Simulation summary

HSE06 hybrid DFT run on V_N–O complex near the Si3N4/polar GaN interface, 6.0 Å from the Si3N4/N-face GaN(000-1) interface (interface 2), on the GaN side (remark: one site in one model; not checked against measurements) finished: E_pass (vs. O2 molecules, E_F at GaN midgap, exothermic if negative) = -5.13 eV, passivation reaction energy (negative if exothermic) from H2O, releasing H2 (Fermi level at mid-gap of GaN) = -2.52 eV
r2SCAN meta-GGA run on interfacial Al dangling bond backed by three N, with O added, in Si3N4 on the polar faces of Al0.25Ga0.75N, in the Al0.25Ga0.75N layer, 0.7 Å from its metal-polar (0001) boundary with Si3N4 (interface 1) (remark: one site in one model; the site was built around H, so may be tight; a lower structure may be missing; the passivant also bonds to other atoms; the defect moves or rebonds away from this site; not checked against measurements) finished: E_pass (vs. O2 molecules, E_F at Al0.25Ga0.75N midgap, exothermic if negative) = -5.21 eV, passivation reaction energy (negative if exothermic) from H2O, releasing H2 (Fermi level at mid-gap of Al0.25Ga0.75N) = -2.72 eV